Simulation summary

Formula, Symmetry, Theory, Formation energy [eV/atom]
hexagonal V3Zn4, P6/mmm, GGA-PBEsol, 0.15